First-principles data

Formula, Space group, System, expt., Theory, Remark, Result
NaLaBaS3, Cmcm, -, -, PBEsol, -, hole effective mass (harmonic mean over directions) 1.044 m_0; highest Γ-point phonon frequency of the simulation cell 304.9 cm-1
RhIrTi4, P4/mmm, -, -, LDA, -, DOS within ~0.2 eV of EF 0.408 states/eV per atom
Tl3Sr2BaS3Cl3, Cm, +1% biaxial strain in the (001) plane, -, PBEsol, -, mean atomic volume 31 A^3/atom
HgAgCuI4, I-4, -, -, r2SCAN+D3(BJ), -, mean atomic volume 34 A^3/atom
NaGeAs, R3m, -, -, PBEsol, -, ΔHf -0.3 eV/atom
Pb2Fe, Fmmm, -, -, HSE06, -, mean atomic volume 24 A^3/atom
tetragonal scheelite bismuth orthovanadate, I41/a, +2% uniaxial strain along [001], -, LDA, -, computed minimum vertical band gap 2.142 eV
RuMo5Al2, P-4m2, -, -, SOGGA11, -, ΔHf -0.3 eV/atom
Ga3AlIn2Sb6, P1, -, -, HSE06, doubtful: it includes the strain energy of another functional's geometry, ΔHf -0.2 eV/atom
Hf2N2Te, Immm, -, -, MVS, doubtful, effective mass of electrons 0.40 m_0
CaInMnF6, P312, -, -, LDA, -, magnetic moment per atom 0.4 Bohr magnetons per atom
InAl3P2As2, P-4m2, +1% uniaxial strain along [110], -, PBEsol, -, elastic strain energy 0.502 meV atom⁻¹; axial stress under uniaxial loading (tensile positive) 0.725 GPa
CoFe2, Cmmm, -, -, MACE-MPA-0 (machine-learned potential), without LO-TO splitting, highest Γ-point phonon frequency 281 cm-1
AgNiCaSi2, I-4m2, -, -, HSE12s, -, computed band gap 0.0 eV
copper aluminum telluride (CuAlTe2), I-42d, at 1 GPa, -, rVV10, -, mean atomic volume 28 A^3/atom
rhombohedral lanthanum aluminum oxide, -, -, band gap 5.6 eV (perovskite), r2SCAN50+SOC, -, computed minimum vertical band gap 8.582 eV
ZnK2Cs2Sb2, R-3m, -, -, SOGGA, -, elastic stiffness coefficient c13 4.30 GPa; elastic stiffness coefficient c33 32.47 GPa; elastic stiffness coefficient c44 4.09 GPa; Hill-averaged Poisson ratio 0.276; longitudinal sound velocity vl (polycrystalline) 2.446 km s⁻¹; transverse acoustic velocity vT in polycrystalline form 1.361 km s⁻¹
GeSb2SeTe3, R3m, -, -, LDA, -, elastic stiffness coefficient c44 38.75 GPa; Hill-averaged Poisson ratio 0.236
RuHf2, P-3m1, -, -, r2SCAN-L, -, ΔHf -0.3 eV/atom
Al2Co6ZrY3, R3m, -, -, r2SCAN, -, mean atomic volume 15 A^3/atom
Hf4CO3, P4/mmm, on the lattice of Hf4CN3, -, HISS, -, DOS within ~0.2 eV of EF 0.334 states/eV per atom
NiSrF6, R-3m, at 12 GPa, -, PET-OMAD-S (machine-learned potential), without LO-TO splitting, highest Γ-point phonon frequency 671 cm-1
tin sesquiselenide (Sn2Se3), R-3m, -, -, LDA, -, ΔHf -0.4 eV/atom
HgCdSe2, Pmc21, -, -, PET-OMat-S (machine-learned potential), -, mean atomic volume 30 A^3/atom